{"compound": "willemite-II silicon nitride", "system": "neutral Si vacancy (VSi), Si-rich case, periodic cell with 28 atoms", "method": "PBEsol+D3", "remark": "doubtful: it includes the strain energy of another functional's geometry", "formation energy [eV]": 10.67}
{"compound": "α-SnO", "space_group": "P4/nmm", "system": "sheet, 2 layers", "method": "DFT-LDA", "cleavage energy [J/m2]": 0.58}
{"compound": "Cd6SSe3Te2", "space_group": "P3m1", "system": "Br substituting for Te (site 2 of 2), 1 in 6", "method": "r2SCAN meta-GGA", "remark": "doubtful", "substitution energy [eV]": 0.28}
{"compound": "ordered NiSi0.5Ge0.5", "space_group": "No. 26", "method": "PET-OMat-S (machine-learned potential)", "volume [Å³/atom]": 12.9}
{"compound": "ReFe3 (0001)", "space_group": "No. 194", "system": "6.0 Å slab", "method": "r2SCAN meta-GGA", "remark": "doubtful", "work function [eV]": 5.09}
{"compound": "HfTiSn2S8", "space_group": "P3m1", "method": "HSEsol", "calculated widest gap near the Fermi level [eV]": 1.085, "calculated gap between filled and empty levels [eV]": 1.085}
{"compound": "CdHg2Te3", "system": "(010) slab, thickness ≈ 14 Å, indexed as {110} in the underlying cubic cell, Se substituted for the outermost Te", "method": "GGA-PBE", "ionization energy [eV]": 5.12}
{"compound": "MoSeTe", "system": "sheet", "method": "GGA-PBE", "remark": "doubtful", "electron affinity [eV]": 3.50}
{"compound": "anatase-type zirconia", "space_group": "No. 141", "system": "Y incorporated on the Zr sublattice (YZr), sublattice concentration 1/10", "method": "GGA-PBEsol", "substitution energy [eV]": 2.84}
{"compound": "manganese phosphide (100)", "space_group": "No. 62", "system": "10.3 Å slab", "method": "GGA-PBEsol", "mean distance to the nearest neighbour [Å]": 2.259, "distance between the film's outermost nuclei [Å]": 9.566, "shortest distance between two atoms [Å]": 2.248}
{"compound": "Ca3Ag3As2P", "space_group": "No. 190", "method": "GGA-PBEsol", "density [g/cm³]": 5.726, "mean distance to the nearest neighbour [Å]": 2.751, "lattice constant a [Å]": 7.041, "lattice constant c [Å]": 8.439, "mean distance from P to its 9 nearest neighbours [Å]": 2.866, "mean distance from As to its 9 nearest neighbours [Å]": 2.860}
{"compound": "BiVS4", "space_group": "P-6m2", "system": "Sn substituting for Bi, 1 in 4", "method": "PET-OMat-S (machine-learned potential)", "remark": "doubtful: it includes the strain energy of another functional's geometry", "substitution energy [eV]": -0.82}
{"compound": "ordered In0.5Ga1.5O3", "space_group": "No. 146", "system": "neutral interstitial F (F_i), 40-atom supercell", "method": "GGA-PBEsol", "net spin moment of the cell [μB]": 1, "largest spin moment on one atom [μB]": 0.207}
{"compound": "AlRhCo2 (110)", "space_group": "No. 47", "system": "8.4 Å slab", "method": "GGA-PBEsol", "density of states within about 0.2 eV of the Fermi level [states/eV per atom]": 1.241, "spin polarisation near the Fermi level [%]": -52.15, "largest spin moment on one atom [μB]": 1.460}
{"compound": "GeSi2C2Sn (010)", "space_group": "No. 8", "system": "7.0 Å slab", "method": "GGA-PBEsol", "electron affinity [eV]": 4.49}
{"compound": "ordered Hf0.25Ti0.75O2", "space_group": "No. 121", "method": "MACE-MPA-0 (machine-learned potential)", "remark": "doubtful: the cell and its end members may not have kept one structure", "energy of mixing from HfO2 and TiO2 in the P42/nmc structure [meV/atom]": -5.334}